Computed values

We ran r2SCAN+U on potassium β-ferrite (KFe11O17) and found that its shear modulus is 47 GPa and its Young's modulus of elasticity is 126 GPa. We ran DFT-r2SCAN on monoclinic HfZrCuZn2Al (space group Cm) and found that its shear modulus is 79 GPa and its Young's modulus of elasticity is 195 GPa.